Calculated properties

With ωB97M-V/SMD//B3LYP-D4, we obtain for the aqueous Si-O bond cleavage of Si(OH)2F-OH by HF plus H3PO4 (3 extra explicit H2O, [preassociated etchant] = 1 M, associative mechanism) (remark: this method missed its lab check; in ωB97M-V/SMD it lies below a neighboring minimum, so is no barrier from that side) a Gibbs energy of the second transition state relative to the separated reactants (H transfer, 25 °C) of 24.1 kJ/mol.
With r2SCAN, we obtain for Ag at the (21-31) twin boundary in hcp Ru (substituting on the most compressed Ru site, one solute atom per 0.93 nm²) (remark: this method missed its lab check) a segregation energy from a substitutional site in bulk Ru (negative if bound) of -0.15 eV.
With PW6B95-D3(BJ)//ωB97X-D3(BJ), we obtain for the gas-phase Rh(CH2CHCH2)3···Zn(C2H5)2 adduct formed prior to ligand exchange to Rh(CH2CHCH2)2(C2H5) and Zn(CH2CHCH2)(C2H5) (multiplicity = 1) (remark: not checked against measurements) an enthalpy at 298 K relative to the separated reactants of -22.6 kJ/mol.
Calculations on the gas-phase ion-pair formation e⁻ + Nb(O)HEt2 → Nb(O)Et2⁺ + H⁻ + e⁻ with CCSD(T)//ωB97X-D3(BJ) (remark: not checked against measurements; some of this molecule's thresholds have a large triples correction) yield a thermochemical threshold energy at 0 K of 8.78 eV.
With ωB97M-V/C-PCM//B3LYP-D4, we obtain for the aqueous cleavage of the Si-O bond of Si(OH)2F-OH by HO2⁻ (keeping its O-O bond) (with 3 extra explicit water molecules and 1 M etchant, via an associative route) (remark: this method missed its lab check) a Gibbs energy of the reactant complex relative to the separated reactants (25 °C) of -26.7 kJ/mol, a Gibbs energy of the first transition state relative to the separated reactants (Si-O forms, 25 °C) of 0.3 kJ/mol, a Gibbs energy of the intermediate relative to the separated reactants (adduct, 25 °C) of -27.0 kJ/mol, a Gibbs energy of the second transition state relative to the separated reactants (Si-O breaks and H transfer, 25 °C) of 29.0 kJ/mol and a Gibbs energy of the product complex relative to the separated reactants (25 °C) of -9.9 kJ/mol.
With LAK on r2SCAN geometries, we obtain for diamond (Fd-3m) with Ge on 0.781% of the C sites (1.4×10²¹ cm⁻³) (periodic array of neutral dopants, at the undoped r2SCAN lattice, no spin-orbit coupling) (remark: not checked against measurements) a band velocity relative to the undoped band's (corrected for the array's band folding, conduction band, at the level that one electron per dopant would reach) of 1, a spectral weight kept by the unfolded band (conduction band, at the level that one electron per dopant would reach) of 93 %, a share of the band on Ge (conduction band, at the level that one electron per dopant would reach) of 1.2 % and a share of the band on the replaced atom before doping (conduction band, at the level that one electron per dopant would reach) of 0.8 %.
With HSE06-D3(BJ)//r2SCAN+rVV10, we obtain for the reaction O-H* + SiH2Cl2 → O-SiH2Cl* + HCl (first ligand exchange) on hydroxylated bixbyite In2O3(111) bearing 3.4 bridging OH groups per nm² (lateral cell size 1.78 nm²) (remark: not checked against measurements; other bonds change too) a reaction energy (from the separated reactants to the separated products) of -0.76 eV.
Calculations on the etch step (*Ge)2(*GeH)Ge(OH) + HF(g) + HF(g) → (*Ge)2GeF(OH) + *GeH2 + HF(g) (HF breaking the Ge-Ge dimer bond, with a second HF as the proton's relay) on Ge(100)-(2×1) surface with one OH and one H per dimer (all OH on the same side of the dimer row) (the Ge whose 2.51 Å bond is severed, initially bonded to O (1.80 Å) and Ge (2.44, 2.45, 2.51 Å), simulation cell of 1.28 nm²) with transition-state theory on HSE06-D3(BJ)//r2SCAN+rVV10 with a ωB97M-V cluster correction (remark: r2SCAN+rVV10 missed its lab check on barriers; the relay never takes the proton) yield a log10 of the rate constant of crossing the barrier in s⁻¹ (from the adsorbed state, 25 °C) of -16.5, a log10 of the rate constant of crossing the barrier in s⁻¹ (from the adsorbed state, 250 °C) of -3.4 and a log10 of the rate constant of crossing the barrier in s⁻¹ (from the adsorbed state, 600 °C) of 3.6.
Calculations on an interstitial Sb in organosilicate glass (SiCOH), CH3/Si = 1/3 (for q = +1, averaged over cells with only the lowest-energy site of each counted) with r2SCAN (remark: this method missed its lab check; the glass is a bond-switching model) yield a distance from Sb to its nearest atom of 2.00 Å.
Calculations on the reaction H* + H* → H2(g) (recombinative desorption) at two top atoms that face each other across a trough (Al-H and N-H) on otherwise clean AlN(10-10) surface (lateral cell area of 1.23 nm²) with transition-state theory on r2SCAN+rVV10 (remark: this method missed its lab check on barriers; the products lie above the transition state) yield a log10 of the rate constant of crossing the barrier in s⁻¹ (1100 °C) of 9.1, a log10 of the rate constant of crossing the barrier in s⁻¹ (1350 °C) of 9.7 and a log10 of the rate constant of crossing the barrier in s⁻¹ (1600 °C) of 10.1.
With HSE06 on r2SCAN geometries, we obtain for an In atom (bonded to 5 O; 3.94 Å from the defect) at an O vacancy (charge +2; the missing O was bonded to 1 In, 1 Ga and 2 Zn; nearest metals Ga at 2.0 Å, Zn at 2.1 Å, Zn at 2.5 Å, In at 2.7 Å and Ga at 3.5 Å) in amorphous multicomponent oxide with In, Ga and Zn cations in a mole ratio of 1:3:2 (remark: such values missed their lab check, which had only other elements; a learned potential made the glass; includes a lasting rearrangement of the glass) a quadrupole coupling C_Q of ¹¹⁵In of 213 MHz.
Calculations on the reaction Al(C2H5)I2* → Al(C2H5)I* + I* on Al/Cu-terminated θ-CuAl2(101) with r2SCAN+rVV10//rev-vdW-DF2 (remark: the same calculation in rev-vdW-DF2 missed its lab check; the top lies below the separated reactants or products) yield an activation barrier from the adsorbed reactant of -0.01 eV and an energy of the transition state relative to the gas-phase reactant of -2.10 eV.
Calculations on platinum in an interstitial position in corundum (aluminum(III) oxide) (charge +4, atom: O with 4 Al at 1.92 to 2.15 Å and 1 Pt at 1.98 Å, 2.0 Å from the defect) with PBEsol ΔSCF on r2SCAN geometries (remark: such values missed their lab check; metastable, as the same atoms form a lower defect) yield a core-level O 1s binding-energy shift (relative to the perfect crystal) of 2.71 eV.
Calculations on a defect pair of a copper-on-gallium substitution and a selenium-on-arsenic substitution in zinc blende gallium monoarsenide (charge state -1) with r2SCAN (remark: such values missed their lab check; one k-point can split like atoms by about 0.3 eV) yield an initial-state As 3d binding-energy shift from the perfect crystal (mean over 3 atoms 3.0 Å from the defect's centre) of -0.71 eV.
Calculations on a chromium-on-magnesium substitution in cubic ordered Mg0.125Zn0.875Se (F-43m, No. 216) (alloy with an ordered atomic arrangement) with HSE06 (remark: this method missed its lab check on levels) yield an emission width at 300 K (electron capture at charge +1) of 0.32 eV.
Calculations on a Zn atom (bonded to 4 O at 1.97 to 2.07 Å) in amorphous In-Zn mixed oxide with a molar In-to-Zn ratio of 1:2 (defect-free quenched configuration #4) with LAK on r2SCAN geometries (remark: such values missed their lab check; a learned potential made the glass) yield a quadrupole coupling C_Q of ⁶⁷Zn of 26.0 MHz.